Calculated properties

* Mg₂RuGa₃ (space group Cmcm): r2SCAN meta-GGA plasma frequency 4.12 eV, rms Fermi velocity 4.73 ×10⁵ m/s, resistivity times mean free path 15.6 ×10⁻¹⁶ Ω m², lowest plasma frequency 3.59 eV, highest plasma frequency 4.59 eV, resistivity times mean free path along best axis 12.1 ×10⁻¹⁶ Ω m²
* HfMnGe2 (space group Pbam): r2SCAN meta-GGA calculated band gap 0.0 eV